DFT results

With r2SCAN, we obtain for MnMgSi (P4/nmm, #129) a net magnetic moment μ of 0.00 Bohr magnetons per atom.

Calculations on Bi5Er8Pb3Te24(001) surface (Cm, #8) with RPBE yield an adsorption energy of CO calculated with the RPBE functional of -0.01 eV, an adsorption energy of COOH calculated with the RPBE functional of 0.11 eV and a difference in adsorption energies ΔΔE_ads(CO − COOH) at the RPBE level of -0.13 eV.

With r2SCAN, we obtain for W4TiN6 (C2221, #20) a net magnetic moment μ of 0.00 Bohr magnetons per atom.

Calculations on scandium borate (C2/c, #15) with r2SCAN yield a net magnetic moment μ of 0.00 Bohr magnetons per atom.

With HSE06, as a correction to r2SCAN, we obtain for α-strontium metatantalate(201) surface a depth of the HSE06 conduction band minimum below the vacuum level of 2.38 eV and an ionization energy I from DFT-HSE06 of 7.21 eV.

Calculations on the (110) surface of IrCuGa2 (P4/mmm) with r2SCAN yield a surface energy σ of 0.69 J/m^2.

With r2SCAN+U, we obtain for orthorhombic FeLuO3(001) surface a surface energy σ of 1.55 J/m^2.

Calculations on beryllium molybdate (I-4, #82) with r2SCAN yield a self-trapping energy of the hole polaron of 0.48 eV and a self-trapped hole (STH) level above E_v of 1.06 eV.